DFT results

Calculations on the (1 0 0) Au4Ag5In surface (space group C2/m) (t_film = 21.7 Å) with r2SCAN+D3(BJ)-ATM yield a theoretical E_g of 0.00 eV.
With DFT-PBEsol, we obtain for the (0 1 0) ScIn2GaN4 surface (space group Cm) (t_film = 6.4 Å) (remark: doubtful: the gap is so narrow that the bands may be crossed or inverted) a theoretical E_g of 0.13 eV.
With HSE06+D3, we obtain for TiBr2 (space group C2/m) (remark: doubtful: the k-points may have missed a band edge, or a crossing of bands) a theoretical E_g of 0.69 eV.
Calculations on Re2SSe3 (space group P-1) with HSE06+D3 yield a theoretical E_g of 1.76 eV.
With r2SCAN+D3(BJ)+SOC, we obtain for the (110) surface of NbIr5Ga4 (space group P4/mmm) (8.3 Å film) a theoretical E_g of 0.00 eV.
With hybrid DFT (HSE06), we obtain for the (0 0 1) HfNbSn surface (space group I4/mmm) (t_film = 7.6 Å) a theoretical E_g of 0.00 eV.
With hybrid DFT (HSE06), we obtain for Zn8S6TeSe (space group Pm) a theoretical E_g of 1.80 eV.
Calculations on Ti2Ir3Sn2 (space group R3m) with DFT (r2SCAN) yield a theoretical E_g of 0.00 eV.